SiOCH, modeled as methylated amorphous SiO2 with 2.8 Si-CH3 and 1.4 OH per nm², reaction O-H* + SiMe2(nOct)(NMe2) → O-SiMe2(nOct)* + HNMe2 (SiMe2(nOct)(NMe2) = (dimethylamino)dimethyl(octyl)silane), supercell area of 2.90 nm²
functional: r2SCAN+rVV10
remark: one patch of a glass that a learned potential made; the slab may have a lower form
Bader charge of the reacting O atom at the transition state: -1.60 e
Bader charge of the reacting H atom at the transition state: 0.47 e
Bader charge of the reacting Si atom at the transition state: 2.97 e
Bader charge of the reacting N atom at the transition state: -1.32 e

amorphous HfO2 with 6.7 OH/nm², reaction O-[C4H12NSi]* + HfCp2Me2 → O-Hf(C5H5)2Me* + [C4H12NSi]Me (HfCp2Me2 = bis(cyclopentadienyl)dimethylhafnium) at a full inhibitor layer of bis(dimethylamino)dimethylsilane (bound by SiMe2(NMe2)2 + H* → SiC4H12N* + C2H7N; 1.7 per nm²), less one molecule per cell,, supercell area of 1.19 nm²
functional: r2SCAN+rVV10
remark: an unconfirmed saddle; one patch of a glass that a learned potential made; other bonds change too
Bader charge of the reacting O atom at the transition state: -1.54 e
Bader charge of the reacting Si atom at the transition state: 2.97 e
Bader charge of the reacting Hf atom at the transition state: 2.21 e
Bader charge of the reacting C atom at the transition state: -0.54 e

amorphous Al2O3 with 7.2 OH/nm², reaction O-H* + MoO2Cl2 → O-MoO2Cl* + HCl at a full inhibitor layer of bis(dimethylamino)dimethylsilane (bound by SiMe2(NMe2)2 + H* → SiC4H12N* + C2H7N; 1.8 per nm²), supercell area of 1.11 nm²
functional: r2SCAN+rVV10
remark: one patch of a glass that a learned potential made; the slab has a lower form
Bader charge of the reacting O atom at the transition state: -1.30 e
Bader charge of the reacting H atom at the transition state: 0.51 e
Bader charge of the reacting Mo atom at the transition state: 2.58 e
Bader charge of the reacting Cl atom at the transition state: -0.57 e